Computed values

When Bi5Sb3S12 (No. 6) is calculated with DFT-PBE, the harmonic average of the effective mass of holes over crystal directions is 2.779 m0.
We ran DFT-r2SCAN on ZrTiN2Cl2 (No. 25) (remark: doubtful) and found that its harmonic average of the effective mass of holes over crystal directions is 0.511 m0.
When the strontium titanium tin oxide Sr2TiSnO6 (No. 87) is calculated with DFT-PBEsol (remark: doubtful), the harmonic average of the effective mass of holes over crystal directions is 1.661 m0.
We ran DFT (LDA) on CuAu-ordered AlGaN2 and found that its harmonic average of the effective mass of holes over crystal directions is 0.528 m0.
We ran GFN1-xTB (tight binding) on the niobium molybdenum rhenium sulfide NbMo2ReS8 (No. 44) and found that its harmonic average of the effective mass of holes over crystal directions is 3.158 m0.
We ran DFT-PBE on the tantalum niobium oxide Ta3NbO10 (No. 38) (+1.5% axial strain along [100] at fixed cross-section) (remark: doubtful) and found that its harmonic average of the effective mass of holes over crystal directions is 7.080 m0.
When the barium strontium zirconium oxide BaSrZr2O6 (No. 25) is calculated with DFT (LDA) (remark: doubtful), the harmonic average of the effective mass of holes over crystal directions is 1.208 m0.
When MgGeN2 (magnesium germanium nitride) (No. 166) is calculated with DFT-r2SCAN, the harmonic average of the effective mass of holes over crystal directions is 0.683 m0.